Calculated properties

Pb4S2SeTe in No. 12, (100) slab, 14.0-Å-thick slab / LDA / VBM depth below vacuum 5.46 eV
ruthenium in No. 166, (0001) slab, 4.3-Å-thick slab / PBEsol / mean density of states in a window of roughly ±0.2 eV centred on EF 1.360 states/eV per atom
CaY2ZrAs4 in P2/m, Si substituting for As (next to 1 Ca, 3 Y and 2 Zr), 1 in 16 / SOGGA (remark: doubtful: it includes the strain energy of another functional's geometry) / substitutional energy 1.87 eV
PtPdCu2 in No. 225, (110) slab, 8.4-Å-thick slab / LDA (remark: doubtful: it includes the strain energy of another functional's geometry) / surface energy γ 2.02 J m⁻²
SrIn5 in No. 216, cadmium at the indium position (CdIn) (6-fold site), 1 out of 20 / r²SCAN (remark: doubtful) / mean density of states in a window of roughly ±0.4 eV centred on EF 0.462 states/eV per atom
iridium(III) sulfide in No. 60, (010) slab, 9.0-Å-thick slab / HSE06 / VBM depth below vacuum 5.79 eV
tetragonal H4NBr / rev-vdW-DF2 / electron band mass 0.34 m₀
MgNbGa2 in No. 123, zinc at the magnesium position (ZnMg), 1 out of 8 / PBEsol / mean density of states in a window of roughly ±0.4 eV centred on EF 0.559 states/eV per atom
La2PtAs2 in No. 194, (10-10) slab, 15.0-Å-thick slab / HSE06 / calculated band gap Eg 0.00 eV
HfRhSi, (100)-cut slab, film thickness ~13 Å / LDA / WF 3.00 eV
Pd5Au4Bi in No. 123, (110) slab, 7.1-Å-thick slab / HSE06 / calculated band gap Eg 0.00 eV
Ag2InBSe4 in I-4, Ti substituting for In, 1 in 4 / r2SCAN+D3(BJ)-ATM / net spin magnetisation per cell 1 Bohr magnetons / largest local spin magnetic moment μ_spin 0.873 Bohr magnetons